Formula  Case  Method  Remark  Quadrupole coupling C_Q of ¹¹⁵In [MHz]
low-density a-InGaZnO4 model with ρ = 4.75 g·cm⁻³  In atom (bonded to 4 O and 1 H; to 5 O without the defect; 1.91 Å from the defect) at an O vacancy holding one H (charge -1; as H on metal; the missing O was bonded to 2 In and 1 Ga; nearest metals Ga at 1.7 Å, In at 1.9 Å, Ga at 3.3 Å, Zn at 3.6 Å and In at 3.7 Å)  LAK on r²SCAN geometries  such values missed their lab check, which had only other elements; a learned potential made the glass; it may ionize in a larger cell; metals trap two of the electrons, and in HSE06 such forms are almost never as stable as charge +1  -75